formula; symmetry; theory; result; experiment
Zn5SeS4; I-4m2; r²SCAN; "powder d_eff 9.94 pm/V; maximum second-order NLO coefficient d for co-polarized fundamental and SH waves 13.6 pm/V; Miller's ratio 0.101 pm/V"; -
Au2Ga2SeS3; C2; r²SCAN; "powder d_eff 25.2 pm/V; maximum second-order NLO coefficient d for co-polarized fundamental and SH waves 42.7 pm/V; Miller's ratio 0.089 pm/V"; -
NaBrO3; P213; r²SCAN; "powder d_eff 0.36 pm/V; maximum second-order NLO coefficient d for co-polarized fundamental and SH waves 0.49 pm/V; index of refraction 1.634; Miller's ratio 0.077 pm/V"; refractive index 1.661 (cubic, at 347.15 nm)
Cu2InAlSeS3; P1; r²SCAN; "powder d_eff 19.7 pm/V; maximum second-order NLO coefficient d for co-polarized fundamental and SH waves 43.5 pm/V; Miller's ratio 0.080 pm/V"; -
C8H10K4O13; C2; r²SCAN; "powder d_eff 0.17 pm/V; maximum second-order NLO coefficient d for co-polarized fundamental and SH waves 0.23 pm/V; Miller's ratio 0.069 pm/V"; -
Si3As4; P-43m; r²SCAN; "powder d_eff 155 pm/V; maximum second-order NLO coefficient d for co-polarized fundamental and SH waves 211 pm/V; index of refraction 3.661; Miller's ratio 0.081 pm/V"; -
SrCaHf2O6 (strontium calcium hafnium oxide); Pmc21; r²SCAN; "powder d_eff 0.17 pm/V; maximum second-order NLO coefficient d for co-polarized fundamental and SH waves 0.30 pm/V; Miller's ratio 0.006 pm/V"; -
ScAl3N4 (scandium aluminum nitride); Cm; r²SCAN; "powder d_eff 5.83 pm/V; maximum second-order NLO coefficient d for co-polarized fundamental and SH waves 9.38 pm/V; Miller's ratio 0.105 pm/V"; -